First-principles data

Ni4MnDy in F-43m, no. 216, u: 7.6, j: 1.3, double counting: fixed, bands: r2scan, kelvin: 600 by r2SCAN+DMFT at 600 K with U = 7.6 eV, J = 1.3 eV and a fixed double counting (remark: with mostly assumed scattering) -> paramagnet's power factor at 600 K by DMFT 1.5 μW/(cm K²), paramagnet's electronic thermal conductivity at 600 K by DMFT 19.0 W/(m K)